Computed values

r²SCAN gives Dy5Mo2O12 (C2/m, monoclinic) a volume of 13.1 A^3/atom. r²SCAN+rVV10 predicts that Ti5Rh6In (P2/m) has a bulk modulus B of 203 GPa. r²SCAN predicts that the Ti3Ga2C2 (0001) surface (R-3m, rhombohedral) (remark: on (0001), next to Ga) has a r2SCAN H2(g) dissociative chemisorption barrier of 0.83 eV, a r2SCAN TS energy for H2 dissociation relative to the gas-phase molecule and clean surface of 0.83 eV and a r2SCAN energy of H2 fragments coadsorbed on neighboring sites of -0.41 eV. r²SCAN+rVV10 gives InGeSe3 (P-31m, trigonal) a magnetization M of 0.00 μB/atom. r²SCAN+U predicts that Rh2O3(II)-type iron(III) oxide has a ΔG_OH* of 1.41 eV, an OER overpotential of 1.09 V, a ΔG_O* − ΔG_OH* of 2.32 eV and an abs(ΔG_O* − ΔG_OH* − 1.6 eV) of 0.72 eV. r²SCAN predicts that MgPd6Sn (P4/mmm) has a bulk modulus B of 155 GPa. r²SCAN gives LiB (lithium monoboride) (P63/mmc, hexagonal) an E_f of -0.21 eV/atom. r²SCAN predicts that the (110) surface of K2ZnSnSe4 (I-42m) has a VBM depth below vacuum of 3.62 eV. r²SCAN predicts that PbPt2O4 (P-1, triclinic) has a magnetization M of 0.00 μB/atom. r²SCAN gives the (100) surface of ZnMnFe4O8 (F-43m) a γ_surf of 1.13 J m⁻². r²SCAN gives the Mn5Ga2Si (100) surface (I4/mmm, tetragonal) a work function φ of 4.51 eV. r²SCAN gives NiO (nickel(II) oxide) (Fm-3m, cubic) a magnetization M of 0.00 μB/atom.